crystal, symmetry, system, method, result
PaCl₄(110) surface, No. 141, film thickness 11.7 Å, PBEsol, mean nearest-neighbour distance 2.619 Å; slab thickness d between the centres of the outermost atoms 11.88 Å; shortest interatomic distance 2.490 Å
MgNbCo₂, -, "(110)-cut slab, t ≈ 9 Å, outermost Co atoms replaced with Ni", PBEsol, mean nearest-neighbour distance 2.479 Å; thickness excluding van der Waals radii 6.732 Å; substituent–host NN distance in the slab 2.422 Å